First-principles data

Q: What does PBEsol+D3(BJ) give for the (11-20) facet of rhombohedral CdS2Te3Zn4 [R3m, no. 160] (6.2-Å-thick slab)?
A: The CBM depth below vacuum is 3.56 eV.

Q: What does DFT-r2SCAN give for the (100) facet of orthorhombic Ba2Bi2Cd [Cmc21, no. 36] (7.5-Å-thick slab)?
A: The CBM depth below vacuum is 3.14 eV.

Q: What does HSE06+D3 give for a sheet of ZrSHCl [R3m] (1 layer) (remark: doubtful)?
A: The CBM depth below vacuum is 4.21 eV.

Q: What does HSEsol give for the (100) surface of Ca3HfZr2N6 [C2/m] (21.1 Å film)?
A: The CBM depth below vacuum is 2.48 eV.

Task: estimate the DFT-r2SCAN result for the (110) surface of TiVO4 [I41md] (11.4 Å film).
Answer: CBM depth below vacuum 5.62 eV

Q: What does DFT-r2SCAN give for the (001) facet of scheelite-type EuO4V (8.5-Å-thick slab)?
A: The CBM depth below vacuum is 7.03 eV.

Q: What does DFT-r2SCAN give for a two-dimensional structure of monoclinic Bi2In2Sb2Te9 [Cm, no. 8] (2-layer-thick film) (remark: doubtful)?
A: The CBM depth below vacuum is 4.88 eV.

Task: estimate the HLE16 result for a two-dimensional structure of monoclinic HfS6TiZr [Cm, no. 8] (1 monolayer).
Answer: CBM depth below vacuum 7.12 eV

Task: estimate the DFT-HSE06 result for the (010) facet of monoclinic BiRuSb [P21/c, no. 14] (6.8-Å-thick slab).
Answer: CBM depth below vacuum 4.45 eV

As measured, Bi2Te3 (R-3m) has an electron affinity of 5.2 eV.
Q: What does HSE06+D3 give for a two-dimensional structure of orthorhombic Bi2Te3 [Pnma, no. 62] (1 monolayer)?
A: The CBM depth below vacuum is 4.06 eV.

Task: estimate the TASK result for the (110) facet of half-Heusler CoSnTa [F-43m, no. 216] (10.4-Å-thick slab).
Answer: CBM depth below vacuum 4.07 eV

Task: estimate the DFT-HSE06 result for the (110) facet of cubic O2Zn (3.4-Å-thick slab).
Answer: CBM depth below vacuum 3.66 eV

Q: What does DFT-HSE06 give for a (001) slab of ClNdTe (thickness of about 8 Å, with substitution of the outermost Te by S)?
A: The CBM depth below vacuum is 4.50 eV.

Q: What does r²SCAN+rVV10 give for a sheet of W3MoS7Se [Pm] (1 layer) (remark: doubtful)?
A: The CBM depth below vacuum is 3.96 eV.

Q: What does v2-sregTM give for a (001) slab of O3Y2 (thickness of about 13 Å, with substitution of the outermost Y by Lu)?
A: The CBM depth below vacuum is 1.84 eV.

Q: What does DFT-r2SCAN give for the (110) surface of CdZnS2 [I-42d] (4.0 Å film)?
A: The CBM depth below vacuum is 3.50 eV.

Task: estimate the DFT-r2SCAN result for the (110) facet of monoclinic Br4Cl2HfIn2 [C2/m, no. 12] (11.7-Å-thick slab).
Answer: CBM depth below vacuum 3.68 eV

Task: estimate the r²SCAN+rVV10 result for the (001) facet of monoclinic MgO6V2 [C2/c, no. 15] (10.8-Å-thick slab).
Answer: CBM depth below vacuum 5.49 eV

Q: What does DFT-HSE06 give for the (100) facet of tetragonal F3Li2Rb [I4/mmm, no. 139] (5.8-Å-thick slab)?
A: The CBM depth below vacuum is 0.82 eV.

Q: What does MS0 give for a sheet of Hf2Zr3S7Se3 [Cm] (2 layers)?
A: The CBM depth below vacuum is 5.11 eV.

Q: What does HSEsol give for the (110) facet of cubic CaGeSr [F-43m, no. 216] (13.0-Å-thick slab)?
A: The CBM depth below vacuum is 2.90 eV.

Task: estimate the DFT-r2SCAN result for the (100) surface of Li4OBr2 [I4/mmm] (9.7 Å film).
Answer: CBM depth below vacuum 1.45 eV

Q: What does HISS give for the (100) surface of CdHg2Zn2Te5 [I-4m2] (4.5 Å film)?
A: The CBM depth below vacuum is 3.23 eV.

Q: What does DFT-HSE06 give for the (010) facet of monoclinic SeTe2Zn3 [Cc, no. 9] (18.8-Å-thick slab)?
A: The CBM depth below vacuum is 3.47 eV.